{"compound": "AlB2-type zirconium diboride", "system": "B 1s core level", "method": "hybrid DFT (HSE06)", "Fermi-level-referenced binding energy (BE) [eV]": 188.04}